Computed values

pair of bare Cu(111) and, as its reference, amorphous SiO2 with 4.1 OH/nm², initial uptake of triethylaluminium after the inhibitor (dimethylamino)trimethylsilane (100 Pa; a full layer wherever it stays), 10 Pa precursor partial pressure
functional: transition-state theory on rev-vdW-DF2//r²SCAN+rVV10 (no better than guessing on published processes)
remark: this method missed its lab check on sticking probabilities; first steps on ideal surfaces, not a film's selectivity; one patch of a glass that a learned potential made; the limits are for a further step that takes 1 s or no time; the slab has a lower form; this approach missed its lab check on selectivity; uptake on Cu(111) may be too high; uptake on SiO2 may be too high
log10 uptake-rate ratio, Cu(111) over SiO2, at 150 °C (lower bound): 19.1
log10 uptake-rate ratio, Cu(111) over SiO2, at 250 °C (lower bound): 16.0
upper limit of the log10 uptake-rate ratio Cu(111)/SiO2 at 150 °C: 22.1
upper limit of the log10 uptake-rate ratio Cu(111)/SiO2 at 250 °C: 19.3